Calculated properties

crystal & system & method & remark & newly formed Ge–H bond distance in the product state [Å] \\
\hline
H-terminated Si0.5Ge0.5(100)-(2×1) with one H per dimer atom & etch step (*Ge)(*Si)(*SiH)GeH + H(g) → (*Si)(*SiH)GeH2 + *Ge• (H• breaking the Ge-Ge back bond), at a site with one Ge that starts bonded to H at 1.54, Si at 2.40, Si at 2.46 and Ge at 2.44 Å, whose 2.44 Å bond breaks, 1.22 nm² cell & r2SCAN+rVV10 & one random arrangement of the alloy & 1.55 \\
Ge(111):H (1 H per top Ge) & etch step (*Ge)SiH2F → *GeH + SiHF(g) (SiHF leaving), cell area 1.25 nm² & r2SCAN+rVV10 & - & 1.54 \\